Computed values

Crystal  Space group  Functional  Modulus of elasticity in shear [GPa]  Tensile modulus [GPa]
Ag3Au5  No. 65  DFT (r2SCAN)  25  71
Zr4SiC3  Cmcm  DFT (r2SCAN)  137  332
Hf2ZrO  No. 9  DFT (LDA)  76  198
BaMg11Au  No. 12  DFT (r2SCAN)  21  53